DFT-r2SCAN predicts that Ba2Fe3PdAs4 (010) [Ibam, no. 72] has a vacuum work function of 1.88 eV. r2SCAN+rVV10 predicts that the (410) surface of BaMgSb2 [Pnma] has a vacuum work function of 3.60 eV. DFT-r2SCAN predicts that U2Ir3Zn (11-22) [P63/mmc, no. 194] has a vacuum work function of 3.71 eV. DFT-r2SCAN predicts that AuZn (201) [P213, no. 198] has a vacuum work function of 4.72 eV.